Calculated properties

Within ensemble Monte Carlo (on r²SCAN's valleys corrected by HSE06), InAlP2 (No. 31) (bands: hse06, direction: fastest, kelvin: 300, field: 100, length: 50) is found to have a maximum drift velocity of electrons of 1.29 10⁷ cm/s, a field at which electrons reach 90% of their maximum velocity of 37 kV/cm, a fall of the electrons' velocity between the field of its maximum and twice that field of 11 %, a drift velocity of electrons at 100 kV/cm of 1.21 10⁷ cm/s, a mean energy of electrons at 100 kV/cm of 0.233 eV and a mean velocity of electrons over their first 50 nm at 100 kV/cm of 1.56 10⁷ cm/s.

MgHg2ZnSe4 (I-42m) (bands: hse06, direction: fastest, kelvin: 300, field: 100, length: 50, screening: 0.189) was studied in ensemble Monte Carlo (on r²SCAN's valleys corrected by HSE06, with an input set by hand) (remark: with an input chosen by hand), where its maximum drift velocity of electrons equals 1.79 10⁷ cm/s, its field at which electrons reach 90% of their maximum velocity equals 50 kV/cm, its field at the electrons' peak velocity equals 65 kV/cm, its fall of the electrons' velocity between the field of its maximum and twice that field equals 29 %, its drift velocity of electrons at 100 kV/cm equals 1.50 10⁷ cm/s and its mean energy of electrons at 100 kV/cm equals 0.866 eV.